DFT-r2SCAN run on Y2(CN2)3 (#167) finished: B0 = 80 GPa
DFT-r2SCAN run on CaPt5 (#191) finished: B0 = 186 GPa
DFT-r2SCAN run on WRu5 (#189) finished: B0 = 336 GPa
DFT (LDA) run on NbGeSb (#129) finished: B0 = 144 GPa